Simulation summary

DFT-r2SCAN predicts that O7 Si2 Sr3 in P21/c, no. 14 has a ρ_calc of 3.90 g/cm^3, an energy relative to competing phases of 7 meV/atom and a cohesive energy per atom of 6.16 eV/atom.
DFT-r2SCAN predicts that a (001) slab of lanthanum aluminum rhodium oxide La2AlRhO6 in P21/c, no. 14 has a γ_surf of 1.53 J m-2.